Computed values

At the r2SCAN level, an O atom (bonded to 1 In, 1 Ga and 1 Zn; to 1 In, 2 Ga and 1 Zn without the defect; 2.71 Å from the defect) at an O vacancy holding two H (charge +2; as one H on metal and a hydroxyl; the missing O was bonded to 1 In, 1 Ga and 1 Zn; nearest metals Zn at 1.9 Å, Ga at 2.0 Å, In at 2.5 Å, Ga at 2.7 Å and Ga at 3.1 Å) in amorphous-phase InGaZnO4 (remark: such values missed their lab check; a learned potential made the glass; the sign means little, as η is near 1) shows a C_Q (e²qQ/h) of ¹⁷O of -3.45 MHz and a ηQ of 0.95.